Computed values

Q: What does RS-DDH give for Ag2VPO6 [C2/m] ((100)-plane biaxial strain: +2%)?
A: The calculated smallest direct gap is 3.870 eV.

Task: estimate the PBE0 result for dimorphite (As4S3) [Pnma].
Answer: calculated smallest direct gap 3.662 eV

Task: estimate the HSE06 result for Ti6Tl2O [Fm-3m].
Answer: calculated smallest direct gap 0.446 eV

Task: estimate the PBEsol result for cubic KNbO3 (8 GPa).
Answer: calculated smallest direct gap 2.234 eV

Q: What does revM06 give for anatase TiO2 [I41/amd] (-1% uniaxial strain along [100])?
A: The calculated smallest direct gap is 6.162 eV and the median energy of the optical transitions is 9.985 eV.
Measurements on unstrained TiO2 (anatase, I41/amd) find a smallest direct gap of 3.5 eV.

Task: estimate the HSE06 result for Cu4Zn2SnGeSe8 [C2].
Answer: calculated smallest direct gap 1.008 eV

Task: estimate the HISS result for Lu2Cu2SrPbS6 [Amm2] (-0.75% uniaxial strain parallel to [100]).
Answer: calculated smallest direct gap 3.129 eV and hole mass (harmonic mean over directions) 1.658 m_e

Task: estimate the PBE0@PBE result for ZrPtS4 [P2/m] ((100)-plane biaxial strain: +2%).
Answer: calculated smallest direct gap 2.479 eV

Q: What does HSE06+D3 give for tetragonal pentaerythritol (C5H12O4) (4 GPa)?
A: The calculated smallest direct gap is 7.133 eV and the hole mass (harmonic mean over directions) is 2.072 m_e.

Q: What does TM give for Pb3Cd2Se5 [R-3m]?
A: The calculated smallest direct gap is 0.749 eV.

Task: estimate the HSE06 result for AuAlS2 [I-42d].
Answer: calculated smallest direct gap 1.932 eV and hole mass (harmonic mean over directions) 0.778 m_e

Task: estimate the HSE06 result for Cu2CdIn2Se5 [Cm] ((001)-plane biaxial strain: +1.6%).
Answer: calculated smallest direct gap 0.627 eV, energy relative to the unstrained cell 2.684 meV/atom and mean in-plane stress, positive in tension 1.036 GPa